compound & space group & case & method & result \\
\hline
monoclinic Ca$_{2}$Sn$_{3}$O$_{8}$ & C2/m & (110)-oriented surface, outermost layer O, subsurface O and Ca & DFT-r2SCAN & change in distance of the outermost O atoms from the slab midplane on relaxation -0.12 Å \\
monoclinic HgCd$_{2}$Te$_{3}$ & Cc & (010)-oriented surface, outermost layer HgCdTe$_{2}$, subsurface Cd$_{2}$Te$_{2}$ & r2SCAN+rVV10 & change in distance of the outermost Te atoms from the slab midplane on relaxation 0.23 Å; change in distance of the outermost Hg atoms from the slab midplane on relaxation -0.61 Å; change in distance of the outermost Cd atoms from the slab midplane on relaxation -0.62 Å \\
tetragonal Sc$_{3}$MgRu$_{2}$ & P4/mmm & (100)-oriented surface, outermost layer a half layer of MgRu$_{2}$, subsurface 3 Sc & DFT-r2SCAN & change in distance of the outermost Mg atoms from the slab midplane on relaxation 0.21 Å; change in distance of the outermost Ru atoms from the slab midplane on relaxation -0.33 Å \\
tetragonal protactinium (Pa) & I4/mmm & (110)-oriented surface, outermost layer Pa, subsurface Pa & DFT-r2SCAN & change in distance of the outermost Pa atoms from the slab midplane on relaxation -0.05 Å \\
hexagonal La$_{10}$Si$_{8}$O$_{3}$ & P6/mmm & (10$\bar{1}$0)-oriented surface, outermost layer a half layer of La$_{2}$O$_{2}$, subsurface La & DFT-r2SCAN & change in distance of the outermost La atoms from the slab midplane on relaxation -0.04 Å; change in distance of the outermost O atoms from the slab midplane on relaxation -0.35 Å \\
LaGe & Cmcm & (010) surface, ending in La over 2 Ge & DFT-r2SCAN & change in distance of the outermost La atoms from the slab midplane on relaxation -0.33 Å \\
monoclinic Sc$_{3}$RuC$_{4}$ & C2/m & (001)-oriented surface, outermost layer a half layer of Sc, subsurface Sc, 2 C and Ru & DFT-r2SCAN & change in distance of the outermost Sc atoms from the slab midplane on relaxation -0.19 Å \\
tetragonal U$_{2}$Co$_{2}$In & P4/mbm & (110)-oriented surface, outermost layer a half layer of In, subsurface U & DFT-r2SCAN & change in distance of the outermost In atoms from the slab midplane on relaxation 0.10 Å \\
tetragonal HoRh$_{2}$Si$_{2}$ & I4/mmm & (103)-oriented surface, outermost layer Rh, subsurface Si & DFT-r2SCAN & change in distance of the outermost Rh atoms from the slab midplane on relaxation -0.21 Å \\
hexagonal BaZnGe & P6$_{3}$/mmc & (10$\bar{1}$2)-oriented surface, outermost layer ZnGe, subsurface 2 Ba & DFT-r2SCAN & change in distance of the outermost Zn atoms from the slab midplane on relaxation -0.30 Å; change in distance of the outermost Ge atoms from the slab midplane on relaxation -0.24 Å \\
orthorhombic Sc$_{3}$FeC$_{4}$ & Immm & (001)-oriented surface, outermost layer Sc, subsurface 2 C & DFT-r2SCAN & change in distance of the outermost Sc atoms from the slab midplane on relaxation -0.08 Å \\
monoclinic Cd$_{2}$Ge$_{2}$As$_{3}$P & C2 & (100)-oriented surface, outermost layer a half layer of As, subsurface CdGe & r2SCAN+rVV10 & change in distance of the outermost As atoms from the slab midplane on relaxation 0.15 Å \\
MgMnSe2 & P-4m2 & (001) surface, ending in half a plane of Mg over Se & r2SCAN+rVV10 & change in distance of the outermost Mg atoms from the slab midplane on relaxation -2.23 Å \\
monoclinic Nb$_{2}$VC$_{2}$ & C2/m & (010)-oriented surface, outermost layer Nb$_{2}$VC$_{2}$, subsurface Nb$_{2}$VC$_{2}$ & DFT-r2SCAN & change in distance of the outermost Nb atoms from the slab midplane on relaxation -0.12 Å; change in distance of the outermost C atoms from the slab midplane on relaxation 0.09 Å; change in distance of the outermost V atoms from the slab midplane on relaxation -0.13 Å \\
triclinic NaTbP$_{2}$S$_{6}$ & P$\bar{1}$ & (101)-oriented surface, outermost layer 2 S, subsurface S & DFT-r2SCAN & change in distance of the outermost S atoms from the slab midplane on relaxation -0.07 Å \\
cubic ErPtBi & F$\bar{4}$3m & (100)-oriented surface, outermost layer a half layer of Pt, subsurface ErBi & DFT-r2SCAN & change in distance of the outermost Pt atoms from the slab midplane on relaxation -0.52 Å \\
Ba2GeSe4 & P21/m & (10-1) surface, ending in Ba over Se & r2SCAN+rVV10 & change in distance of the outermost Ba atoms from the slab midplane on relaxation -0.27 Å \\
orthorhombic CaZn$_{2}$ & Imma & (110)-oriented surface, outermost layer Zn, subsurface Ca & DFT-r2SCAN & change in distance of the outermost Zn atoms from the slab midplane on relaxation -0.27 Å \\
monoclinic nickel metavanadate (NiV$_{2}$O$_{6}$) & C2/c & (110)-oriented surface, outermost layer O (out of VO$_{2}$), subsurface VO (out of VO$_{2}$) and O & r2SCAN+U & change in distance of the outermost O atoms from the slab midplane on relaxation -0.09 Å \\
monoclinic Zr(C$_{2}$O$_{4}$)(OH)$_{2}$ & C2/c & (110)-oriented surface, outermost layer O, subsurface CH & DFT-r2SCAN & change in distance of the outermost O atoms from the slab midplane on relaxation 0.01 Å \\
rhombohedral rhodium trifluoride (RhF$_{3}$) & R$\bar{3}$c & (10$\bar{1}$0)-oriented surface, outermost layer RhF$_{3}$, subsurface RhF$_{3}$ & DFT-r2SCAN & change in distance of the outermost Rh atoms from the slab midplane on relaxation -0.09 Å \\
triclinic ZnTaO$_{3}$ & P$\bar{1}$ & (102)-oriented surface, outermost layer O, subsurface O and Zn & DFT-r2SCAN & change in distance of the outermost O atoms from the slab midplane on relaxation -0.11 Å \\
C6H8Cl2O4Pb2 & P21/c & (001) surface, ending in Cl (out of HOCl) over PbH (out of PbHCO), half a plane of H, HCl (out of HOCl), O (out of HOCl), half a plane of H, CO (out of PbHCO), C, C, C, C, PbHCO, 2 H, HOCl, HO (out of HOCl) and 2 H & r2SCAN+rVV10 & change in distance of the outermost Cl atoms from the slab midplane on relaxation -0.04 Å \\
tetragonal Ni$_{3}$Pt$_{5}$ & P4/mmm & (100)-oriented surface, outermost layer a half layer of Ni$_{2}$Pt$_{2}$, subsurface NiPt$_{3}$ & DFT-r2SCAN & change in distance of the outermost Ni atoms from the slab midplane on relaxation -0.26 Å; change in distance of the outermost Pt atoms from the slab midplane on relaxation -0.45 Å \\
Pd & Fm-3m & (110) surface, ending in Pd over Pd & DFT-r2SCAN & change in distance of the outermost Pd atoms from the slab midplane on relaxation -0.10 Å \\
orthorhombic magnesium diselenite (MgSe$_{2}$O$_{5}$) & Pbcn & (001)-oriented surface, outermost layer Se, subsurface O & DFT-r2SCAN & change in distance of the outermost Se atoms from the slab midplane on relaxation -0.01 Å \\
tetragonal RbNaO & P4/nmm & (100)-oriented surface, outermost layer RbNaO, subsurface RbNaO & DFT-r2SCAN & change in distance of the outermost Rb atoms from the slab midplane on relaxation 0.05 Å; change in distance of the outermost Na atoms from the slab midplane on relaxation 0.18 Å; change in distance of the outermost O atoms from the slab midplane on relaxation -0.25 Å \\
hexagonal Er$_{3}$CuSiS$_{7}$ & P6$_{3}$ & (11$\bar{2}$0)-oriented surface, outermost layer Er, subsurface ErS & DFT-r2SCAN & change in distance of the outermost Er atoms from the slab midplane on relaxation -0.38 Å \\
Y3Mg2TiS8 & R-3m & (10-11) surface, ending in half a plane of Y over Mg & DFT-r2SCAN & change in distance of the outermost Y atoms from the slab midplane on relaxation -0.41 Å \\
tetragonal LaRh$_{2}$P$_{2}$ & P4/nmm & (101)-oriented surface, outermost layer a half layer of La, subsurface RhP & DFT-r2SCAN & change in distance of the outermost La atoms from the slab midplane on relaxation -0.20 Å \\
monoclinic LaCuMgFeO$_{6}$ & Pc & (010)-oriented surface, outermost layer O, subsurface O and La & DFT-r2SCAN & change in distance of the outermost O atoms from the slab midplane on relaxation -0.27 Å \\
monoclinic AgCuTiTe$_{3}$ & C2/m & (20$\bar{1}$)-oriented surface, outermost layer Te, subsurface Te and TiTe & r2SCAN+rVV10 & change in distance of the outermost Te atoms from the slab midplane on relaxation 0.02 Å \\